Formula	Case	Theory	Remark	Result
amorphous multicomponent oxide with In, Ga and Zn cations in a mole ratio of 2:1:1	O atom (bonded to 4 In; 3.04 Å from the defect) at interstitial H (charge -1; as a hydroxyl; nearest metals In at 2.4 Å, In at 2.6 Å, Zn at 2.6 Å, In at 2.6 Å and In at 3.3 Å)	LAK on r²SCAN geometries	such values missed their lab check; a learned potential made the glass; it may ionize in a larger cell; metals trap two of the electrons, and in HSE06 such forms are almost never as stable as charge +1	¹⁷O C_Q -2.52 MHz
a-InGaO (In:Ga = 2:1)	O atom (bonded to 1 In and 2 Ga at 1.83 to 2.12 Å), defect-free, quenched sample 2	r²SCAN with semicore states	such values missed their lab check; a learned potential made the glass	¹⁷O C_Q 5.79 MHz
amorphous multicomponent oxide with In, Ga and Zn cations in a mole ratio of 5:1:6	O atom (bonded to 1 In and 3 Zn; 3.37 Å from the defect) at interstitial H (charge -1; as a hydroxyl; nearest metals In at 2.6 Å, In at 2.7 Å, In at 2.7 Å, Zn at 2.8 Å and Ga at 2.9 Å)	r2SCAN	such values missed their lab check; a learned potential made the glass; metals trap two of the electrons, and in HSE06 such forms are almost never as stable as charge +1; includes a lasting rearrangement of the glass	¹⁷O C_Q -1.49 MHz; electric field gradient asymmetry parameter 0.69
amorphous multicomponent oxide with In, Ga and Zn cations in a mole ratio of 3:1:2	O atom (bonded to 1 In, 1 Ga and 2 Zn at 1.84 to 2.26 Å), defect-free, quenched sample 6	HSE06 on r²SCAN geometries	such values missed their lab check; a learned potential made the glass; the sign means little, as η is near 1	¹⁷O C_Q 4.13 MHz